1. MgO with a hydroxylated (111) face carrying bridging OH at an areal density of 13.1 nm⁻², surface O atom (bonded to 3 Mg, and to Ti of the adsorbate; 0.1 Å above the adsorbate-free surface's top heavy atom) beside the adsorbed product of the step O-H* + TiCl4 → O-TiCl3* + HCl, at a coverage of 1.09/nm²: r²SCAN+rVV10 (remark: the product may have lower forms) min. O-Mg bond distance 2.07 angstrom, max. O-Mg bond distance 2.19 angstrom, O–Ti(ads) bond length 1.77 angstrom